Calculated properties

Calculations on a Mn-on-Hf substitution in monoclinic HfO2 (charge -1, spin 2, about C1 symmetry, nucleus: O with 3 Hf at 2.08 to 2.18 Å and 1 Mn at 2.26 Å, 2.26 Å from the atom with the most spin) with r2SCAN on HSE06 geometries yield a ¹⁷O C_Q of -0.94 MHz and a Voronoi spin population of the atom of 0.051 electrons.
With PBEsol on HSE06 geometries, we obtain for the complex formed by a Ge-on-Si substitution and a P-on-Si substitution in low quartz (SiO2) (charge 0, spin 1/2, about C1 symmetry, nucleus: O with 1 Si at 1.61 Å and 1 Ge at 1.83 Å, 1.83 Å from the atom with the most spin) (remark: this charge is never the stable one; the sign means little, as η is near 1) a ¹⁷O C_Q of -4.18 MHz.